Computed values

| compound | space group | system | experimental value | functional | remark | result |
|---|---|---|---|---|---|---|
| MoFeMn2O6 | R3, rhombohedral | - | - | r2SCAN meta-GGA | doubtful: the run may have ended in a false, metastable or unconverged electronic or spin state | magnetic moment per atom 1.00 Bohr magnetons per atom |
| AlCu2Pt2Co | Fmm2, orthorhombic | under an applied pressure of 6 GPa | - | PBEsol+DMFT | - | maximum dynamically screened moment of a d shell in the paramagnetic state 0.751 Bohr magnetons; maximum instantaneous local moment of a d shell 1.552 Bohr magnetons; mass enhancement m*/m 1.672 |
| Ni5Pt7 | Pmm2, orthorhombic | - | - | r2SCAN meta-GGA | doubtful | min. optical phonon freq. at Γ (imag. as negative) 69.06 cm⁻¹ |
| AlRh7 | Fm-3m, cubic | - | - | BEEF-vdW | - | bulk modulus B_0 225 GPa |
| Al2ZnCu3 | Imma, orthorhombic | (001) in-plane biaxial strain of -3.6% | - | r2SCAN meta-GGA | - | average in-plane stress (tensile positive) -12.11 GPa |
| Te2Se | P-3m1, trigonal | - | - | mTASK | doubtful | electronic DOS in a window of about ±0.2 eV centered on the Fermi energy 0.198 states/eV per atom |
| CsNaVF2Br4 | I-4m2 | - | - | DFT (PBEsol) | doubtful | effective mass of electrons 6.71 m₀ |
| Al6AgCoRu2 | Amm2, orthorhombic | under an applied pressure of 15 GPa | - | DFT (PBEsol) | - | theoretical E_g 0.00 eV |
| Ti2MnPt2CoAl2 | C222 | P-4m2 order | - | r2SCAN meta-GGA | - | electronic DOS in a window of about ±0.4 eV centered on the Fermi energy 0.331 states/eV per atom; spin polarization near E_F 23.16 %; max. atomic spin moment m_s 1.666 Bohr magnetons |
| AuInO2 | P63/mmc | on the lattice of AuBiO2 | - | optB88-vdW | - | electronic DOS in a window of about ±0.2 eV centered on the Fermi energy 0.378 states/eV per atom |
| krypton (Kr) | Im-3m, cubic | - | Kr (solid, Fm-3m): band gap 11.7 eV | QSGW | - | theoretical E_g 12.51 eV |
| C4H9PO4Se | Pc, monoclinic | - | - | r2SCAN+rVV10 | - | cell volume per atom 11.0 Å³ per atom |